Crystal; Symmetry; Theory; Result
AgRhZr4; Cmmm, No. 65; DFT-r2SCAN; density of electronic states at ε_F 0.49 per eV per atom
CeCa2N2; R-3m, No. 166; r²SCAN+rVV10; "optical dielectric constant (real part, 633 nm) 5.4; imaginary permittivity ε″ at 633 nm 2.9"
LaLi2NaCl6; R3, No. 146; DFT-HSE06; "computed minimum direct energy gap 6.59 eV; computed band gap including spin-orbit coupling 6.47 eV; computed direct band gap with SOC 6.57 eV"
Cs4ErY3Se8; R-3m; r²SCAN+rVV10; E_form -2.04 eV per atom
CaYIr; C2/m; DFT-r2SCAN; "reflectance dip wavelength 520 nm; reflectivity at the dip wavelength 44 %"
IrLa2Ge3; Pmm2, No. 25; DFT-r2SCAN; "abs. cross section per particle volume (small sphere in water, 400–700 nm) 15 μm²/μm³; abs. cross section per particle volume (small sphere in water, 700–1350 nm) 4.9 μm²/μm³"
C15H10KNO5; P2_1, No. 4; r²SCAN+SOC; "valence-band spin splitting 1 meV; spin splitting of the conduction band 0.00 meV"
TiZr3As2P2; P3m1, No. 156; DFT-r2SCAN; average imaginary part of the interband relative permittivity (800–2500 nm) 35
BiSb3Te6; Cm, No. 8; r²SCAN+rVV10; "mean Bader charge on bismuth atoms 0.76 e; mean Bader charge on antimony atoms 0.60 e; mean Bader charge on tellurium atoms -0.43 e"
BaKAs; P6_3/mmc, No. 194; r²SCAN+rVV10; computed minimum direct energy gap 1.08 eV
Ba4PSe2Br; P2/m, No. 10; r²SCAN+rVV10; E(VB) − E(VB−1) 0.11 eV
Sc2Pt4SnSi; Amm2; DFT-r2SCAN; "unscreened Drude plasma frequency ħω_p 3.70 eV; smallest eigenvalue of the unscreened plasma frequency tensor 1.92 eV; ħω of the lowest plasmon 13.16 eV; percentage of solar radiation absorbed by an opaque slab 49 %; light transmittance τ_v of a 10 nm layer 23 %; width of the energy range where the principal components of Re ε differ in sign 0.34 eV"